First-principles data

compound, symmetry, case, functional, result
LiCu₂VO₄, "I4̄2m, No. 121", -, r2SCAN+U, shear modulus 28 GPa; modulus of elasticity 77 GPa
NaInSb₄, "C2, No. 5", temperature: 300, "Boltzmann equation in PET-MAD, on a structure that the potential relaxed and DFT didn't", "phonon ⟨Γ/ω⟩ at 300 K (MLIP, BTE) 23.30 %"
NiGeO₃, "R3̄, No. 148", "temperature: 300, grain: 20", Boltzmann equation in r2SCAN+U, "average frequency-normalised phonon broadening at 300 K from r2SCAN+U Boltzmann transport calculations 1.24 %; relative contribution of phonon coherences to the lattice thermal conductivity at 300 K (BTE, r2SCAN+U) 1.69 %"
B2 ScPt, Pm-3m, -, PBEsol, shear modulus 45 GPa; modulus of elasticity 122 GPa
TaW, "Fd3̄m, No. 227", -, r2SCAN, spin polarization of the current (negative for minority spin) 0.00 %; ħω_p (minimum over directions) 7.86 eV; ω_p (maximum over directions) 7.86 eV; product of bulk resistivity and electron mean free path 6.4 10⁻¹⁶ Ω m²; best-axis ρλ product 6.4 10⁻¹⁶ Ω m²; ρλ along the worst axis 6.4 10⁻¹⁶ Ω m²
Ba₃BiN, "R3̄m, No. 166", -, r2SCAN+rVV10, ΔE_f -1.1 eV atom⁻¹
Cs₂Rb₃KTa₂O₈, "R3, No. 146", -, PBE0, calculated minimum direct energy gap 5.68 eV; ρ_calc 4.50 g cm⁻³; E_hull (compound itself excluded from the hull) 22 meV/atom
AgBe₂AlTe₄, "I4̄2m, No. 121", (001) slab, r2SCAN, γ_surf 0.5 J/m2
HgZn3Sb8, P21, "temperature: 600, bands: hse06, carriers: electrons, doping: 19", "AMSET without the carriers' screening of phonons (r2SCAN's bands fitted to HSE06's, with spin-orbit coupling)", Fröhlich scattering rate for electrons in the pristine material at 600 K 17.6 per ps; thermoelectric power from AMSET for 10¹⁹ electrons/cm³ at 600 K -350 μV K⁻¹
NaBa4Be2Ti2B6O18Cl3, P42nm, -, PBEsol, shear modulus 28 GPa; modulus of elasticity 72 GPa
ordered In₀.₅Ga₀.₅S, "P6₃mc, No. 186", -, "HSE06 with spin-orbit coupling where it matters, at 300 K", density of states effective mass for electrons m_de with the HSE06 hybrid functional 0.21 mₑ
ordered Ba₀.₅Ca₀.₅Ag₂, "P6/mmm, No. 191", (101̄3) slab, r2SCAN, WF 2.6 eV
AuSn2, P-3m1, (01-12) surface, r2SCAN+rVV10, γ_surf 0.8 J/m2
Ir₄Ga₅Al₆, "R3, No. 146", -, r2SCAN, ΔE_f -0.6 eV atom⁻¹
Na₂NiHfO₄, "C2/c, No. 15", -, r2SCAN+U, ρ_calc 6.37 g cm⁻³; E_hull (compound itself excluded from the hull) 23 meV/atom
BaBeGe, "P6₃/mmc, No. 194", -, PBEsol, bulk modulus K 49 GPa
NiCu₂Zn, "P4/mmm, No. 123", -, r2SCAN, ΔE_f -0.1 eV atom⁻¹
ScCuGe, "P6̄2m, No. 189", spin-orbit: if heavy, isotropic Eliashberg theory in r2SCAN, r2SCAN-based isotropic Migdal–Eliashberg critical temperature corrected for spin-orbit interaction where applicable 0.0 K
pyrite-type SnN₂, -, -, HSE06, calculated bandgap energy 2.4 eV
MgSc3CrZr3N8, Pmmm, -, r2SCAN, polarization contrast in reflectance at 633 nm 1 points
Cs₃InSbAs, "Ima2, No. 46", (010) slab, r2SCAN+rVV10, valence band maximum below the vacuum level 2.2 eV
LaAgTi2O6, Pc, -, r2SCANh, calculated minimum direct energy gap 2.79 eV; calculated E_g^SOC 2.76 eV; ρ_calc 6.25 g cm⁻³; E_hull (compound itself excluded from the hull) 22 meV/atom
AlCr₁₂Rh₇O₄₈, "P1, No. 1", -, r2SCAN+U, atomic volume 14 A^3/atom
V₂BS, "P6₃/mmc, No. 194", spin-orbit: if heavy, "phonons alone in r2SCAN, at 300 K", "r2SCAN electron-phonon resistivity at 300 K, SOC-corrected where applicable 21.90 uOhm cm; electron λ_mfp (300 K, r2SCAN, any SOC correction applied) 5.5 nm"